Calculated properties

CeHf2ON3 (Pnma)
functional: r2SCAN
ΔE_f: -2.27 eV atom⁻¹

Ag2CdO(CO3) (Pmma)
functional: r²SCAN+rVV10
ΔE_f: -0.89 eV atom⁻¹

Zr3In2C2 (P-3m1)
functional: r2SCAN
ΔE_f: -0.77 eV atom⁻¹

Hf5AgHg2 (P4_2/mcm)
functional: r2SCAN
ΔE_f: -0.03 eV atom⁻¹

RbTm5TeS7 (Cm)
functional: r²SCAN+rVV10
ΔE_f: -2.25 eV atom⁻¹

BaGd4Si3O13 (P6_3)
functional: r2SCAN
ΔE_f: -3.49 eV atom⁻¹

Cs2LiW2NSe6 (P-42_1m)
functional: r²SCAN+rVV10
ΔE_f: -0.83 eV atom⁻¹

TaWCoPb (I4/mmm)
functional: r2SCAN
ΔE_f: 0.02 eV atom⁻¹

Rb2BaAu4 (I-42d)
functional: r2SCAN
ΔE_f: -0.40 eV atom⁻¹

Cs2GaTaSe4S (C2/m)
functional: r²SCAN+rVV10
ΔE_f: -1.09 eV atom⁻¹

TaGaAl2 (I-4m2)
functional: r2SCAN
ΔE_f: -0.31 eV atom⁻¹

Ni9Al6Si10 (R3m)
functional: r2SCAN
ΔE_f: -0.50 eV atom⁻¹